crystal	space group	functional	volume [Å^3/atom]
SrAg8Ga4	No. 139	r2SCAN meta-GGA	18.2